First-principles data

1. Si-site vacancy close to the SiO2/4H-SiC interface, model 3 with SiO2 on both polar faces, 5.8 Å into the 4H-SiC from interface 1, the Si face, (0001), of 4H-SiC against SiO2, at a site bonded to 4 C: HISS (remark: one site in one model; the same calculation in HSE06 missed its lab check) transition level above valence band of 4H-SiC (-1/-2) 2.93 eV, transition level above valence band of 4H-SiC (-2/-3) 3.33 eV